Compound; Case; Functional; Remark; Result
reaction cyclo[CH(SiCl2)CHCHCHCH]* → (Cp)* + SiCl2* on Sc/Si-terminated ScSi(010) (axes c < a < b); -; harmonic transition-state theory on r²SCAN+rVV10//rev-vdW-DF2; "the same calculation in rev-vdW-DF2 missed its lab check on barriers; the saddle is mainly another motion than the bond's breaking; further bonds break past the saddle"; log10 of the reverse rate constant in s⁻¹ at 300 °C, per site at unit coverages -1.9
gaseous HfCl3(acac)⁺; doublet, cation of: (acetylacetonato)trichlorohafnium; ωB97X-D3(BJ); -; "widest Cl–Hf–O angle 161 °; O–Hf–O angle 73 °"
the gas-phase dissociative ionization e⁻ + MoO2H → Mo(O)H⁺ + O + 2 e⁻; -; r²SCAN-D4//ωB97X-D3(BJ); not checked against measurements; thermochemical threshold at 0 K 14.69 eV
amorphous SiO2 with 1.4 free OH per nm²; etch step (*O)3Si(OH) + HF(g) + H2O(g) → (*O)2SiF(OH) + *OH + H2O(g) (HF breaking the Si-O back bond, with H2O as the proton's relay), at the Si that starts bonded to O at 1.62, O at 1.63, O at 1.65 and O at 1.66 Å, whose 1.66 Å bond breaks, 1.45 nm² cell; r²SCAN+rVV10; "one patch of a glass that a learned potential made; one site of one small amorphous model; the surface is metastable, as it has a lower form"; "slab HOMO energy vs. vacuum before the reaction step -8.00 eV; lowest unoccupied orbital energy of the initial slab on the absolute vacuum scale -2.21 eV; μ_⊥(TS) − μ_⊥(initial surface) per cell, positive toward the vacuum 0.03 e Å"
Ga on Al's site near the interface of amorphous Al2O3 on amorphous InGaZn4O7; 0.9 Å into the amorphous Al2O3 from interface 1, at a site bonded to 4 O, Fermi level at the VBM of amorphous InGaZn4O7, against α-Ga and fcc Al; HSE06; "one site in one model; a hybrid's energy for a metal is a doubtful reference; not checked against measurements"; ΔE_f, charge state 0 2.85 eV
InP (space group F-43m) doped with 6.1×10²⁰ cm⁻³ Be occupying 3.12% of the In sublattice; periodic array of neutral dopants, at the undoped r2SCAN+rVV10 lattice, no spin-orbit coupling; TASK on r²SCAN geometries; not checked against measurements; root-mean-square matrix element for hole scattering by dopants, multiplied by the cell volume, at wavevector transfer 0.53 Å⁻¹ and 0.23 eV from the band edge 36 eV Å³
CH3CHCHCH2* → CH2CHCHCH2* + H* on Ru(0001); -; harmonic transition-state theory on RPBE//rev-vdW-DF2; -; "log10 of the forward rate constant in s⁻¹ at 200 °C 9.0; log10 of the forward rate constant in s⁻¹ at 300 °C 9.6; log10 of the forward rate constant in s⁻¹ at 400 °C 10.0; log10 of the reverse rate constant in s⁻¹ at 300 °C, per site at unit coverages 7.2"
Si3N4 with an overlayer of SiO2 (model 2); mean line of the regular O atoms inside the amorphous SiO2 in a stack; HSE06 ΔSCF; one small model of the interface; E_B(O 1s) with respect to the VBM of a-Si3N4, calibrated with a single experimental peak 531.26 eV
dissociation of adsorbed RuH2(PF3) into RuH(PF3)* and H* on Al-terminated RuAl(100); -; RPBE//rev-vdW-DF2; -; barrier height from the adsorbed reactant to the transition state 1.10 eV
monoclinic (P21/c) Hf0.5Zr0.5O2 with La on 6.25% of the cation sites, Ti on 3.12% of the cation sites and compensating vacancies on 1.56% of the O sites; stress-free, one quasi-random Zr15Hf14La2TiO63 cell; r²SCAN+rVV10; not checked against measurements; "Hill-averaged bulk modulus 164 GPa; Hill-averaged shear modulus 88 GPa"
non-crystalline Si3N4 functionalized with NH2 at 4.3 groups/nm² and NH at 4.3 groups/nm²; "C atom (in C2H4; bonded to 2 H and C, and to N of the surface) of reacted C2H4 (inserted into a surface Si-N bond), coverage 0.86 per nm²"; PBEsol ΔSCF on r²SCAN+rVV10 geometries; "its lab check passed, but had no case like this; one small patch, and a learned potential made the glass; the surface is metastable, as it has a lower form; other products may be lower"; BE(C 1s) relative to E_vac of the surface prior to adsorption (single-line experimental calibration) 289.03 eV
chlorinated monoclinic HfO2(-111) surface at a Cl coverage of 9.2 nm⁻²; reaction Hf* + 4 Cl* + NMe3(g) → Hf vacancy + HfCl4(NMe3)(g) at a top Hf atom (originally bonded to 4 O and 3 Cl), 1.31 nm² cell; r²SCAN+rVV10; "not checked against measurements; includes the strain of a crowded layer; may include a rearrangement of the surface"; overall energy of reaction per atom etched 0.42 eV
vacuum-separated ZrO2 (201) slab containing 3 cation planes and constructed from the antipolar orthorhombic structure (space group Pbca); indexed on a 10.1 × 5.3 × 5.1 Å cell, bare; r²SCAN+rVV10; not checked against measurements; ΔE_bulk of the parent phase relative to the m-phase (P21/c) 21.0 meV per cation
amorphous Zn2SiO4; reaction Si-O + H2O → Si-OH + H-O of one molecule with one Si-O bond, mean over 3 typical bonds; r²SCAN on r²SCAN+rVV10 geometries; "the same calculation in r2SCAN+rVV10 missed its lab check on reaction energies; a learned potential made the glass; the search is unsure in glasses with a metal; at some sites the attacked bond doesn't fully break; at some sites it includes a lasting rearrangement of the glass"; reaction energy ΔE referenced to the isolated molecule and the bare glass, negative if favorable 0.64 eV
BaTiO3 with the perovskite structure; (001) film at -3% biaxial strain, space group P4mm; GGA-PBEsol; not checked against measurements; "E(strained) − E(stress-free) 61.9 meV per formula unit; in-plane stress (σ_xx + σ_yy)/2 (tensile positive) -6.4 GPa"
the gas-phase dissociative electron attachment e⁻ + GeHF → GeH + F⁻; -; PBE0-D3(BJ)//ωB97X-D3(BJ); not checked against measurements; thermochemical threshold at 0 K 1.93 eV
AlN(10-10) with all Al on-top sites singly occupied by NH2 and all N on-top sites by H; gain peak (mostly the N-H stretch of hydrogen-bonded NH bonded to three Al) in the infrared difference spectrum (after less before, reacting groups only, field normal to the surface, 20 cm-1 line width) of the step N-H* + HfCl4 → N-HfCl3* + HCl, 0.9 nm² cell; r²SCAN+rVV10; "not checked against measurements; noisy force constants; the product may have lower forms"; per-cell gain in infrared absorption intensity, given as that of one equally tall line 32 km/mol
gas-phase reaction IrCp(CO)(PEt3) → IrCp(CO) + PEt3; -; a collision-limit estimate on ωB97M(2)//PBE0-D3(BJ); "not checked against measurements; a ground state's spin is unsure"; "log₁₀ of the upper-bound high-pressure-limit rate coefficient in s⁻¹ at 200 °C -16.4; log₁₀ of the upper-bound high-pressure-limit rate coefficient in s⁻¹ at 300 °C -10.0; log₁₀ of the upper-bound high-pressure-limit rate coefficient in s⁻¹ at 400 °C -5.4"
amorphous InGaZnO4 (cooled at 270 K/ps); "O atom (bonded to 2 In and 2 Zn; 3.63 Å from the defect) at an O vacancy (charge +2; the missing O was bonded to 1 In and 3 Zn; nearest metals Zn at 1.9 Å, Zn at 2.1 Å, In at 2.6 Å, Zn at 2.9 Å and Ga at 3.3 Å)"; LAK on r²SCAN geometries; "such values missed their lab check; a learned potential made the glass; includes a lasting rearrangement of the glass"; ¹⁷O quadrupole coupling C_Q (eQV_zz/h) 4.44 MHz
bare W(110); "reaction Hf(OiPr)4 → Hf(OiPr)3* + OiPr* (Hf(OiPr)4 = tetraisopropoxohafnium) at a full inhibitor layer of butanethiol (bound by BuSH → C4H9* + S* + ½ H2; 2.7 per nm²), less one molecule per cell,, 1.48 nm² cell, gas at 10 Pa"; transition-state theory on r²SCAN+rVV10; "not checked against measurements; a higher saddle may lie on the way; an unconfirmed saddle; the inhibitors move aside, over an unknown barrier; with estimated vibrations"; "log10 of the attempt frequency for reaction from the adsorbed state in s⁻¹ at 250 °C 13.1; log10 of the first-order rate constant for reaction of the adsorbed species, in s⁻¹, at 250 °C 4.3"
the aqueous cleavage of the Si-N bond of Si(OSiH3)3-NHSiH3 (a cluster model of silicon oxynitride) by acid hydrolysis with H3O⁺; 3 further explicit waters, etchant at 1 mol/L, associative path; ωB97M-V/C-PCM//B3LYP-D4; "this method missed its lab check; the change with temperature is unreliable; ωB97M-V's Si-N barriers are far below those from measured etch rates"; "common logarithm of the transition-state theory (TST) rate per bond per second in 1 molar etchant at 80 °C 3.2; common logarithm of the transition-state theory (TST) rate per bond per second in 1 molar etchant at 160 °C 3.1"
isolated neutral Cr–Kr atom pair; lowest electronic state found, head-on collision, by centre-of-mass energy; scalar-relativistic Hartree-Fock; not checked against measurements; "apsis of the collision at 1 eV 2.422 Å; apsis of the collision at 3 eV 2.048 Å; apsis of the collision at 10 eV 1.697 Å; apsis of the collision at 30 eV 1.388 Å; apsis of the collision at 100 eV 1.064 Å; apsis of the collision at 300 eV 0.811 Å"
amorphous Al2O3 with 7.2 OH/nm²; "reaction [C6H5S]* + MoO2Cl2 → Cl* + [C6H5S]MoO2Cl at a full inhibitor layer of benzenethiol (bound by PhSH + OH* → C6H5S* + H2O; 2.7 per nm²), 1.11 nm² cell"; optB88-vdW//r²SCAN+rVV10; "not checked against measurements; from a constrained structure, not a true saddle; one patch of a glass that a learned potential made; the slab has a lower form"; "apparent barrier (transition state vs. separated reactants) -1.02 eV; energy barrier with respect to the adsorbed state 0.22 eV"
pristine (100) surface of TiN; "reaction Ru(tmm)(CO)3 → Ru(tmm)(CO)2* + CO* (Ru(tmm)(CO)3 = tricarbonyl(trimethylenemethane)ruthenium) at a full inhibitor layer of bis(dimethylamino)dimethylsilane (bound by SiMe2(NMe2)2 → SiC4H12N* + C2H6N*; 1.1 per nm²), 1.78 nm² cell, gas at 10 Pa"; transition-state theory on optB88-vdW//r²SCAN+rVV10; "not checked against measurements; its electronic state is in doubt; no saddle was found; the products lie above the transition state; with estimated vibrations"; lg(r_f / s⁻¹) per site, reverse reaction excluded, T = 250 °C -2.1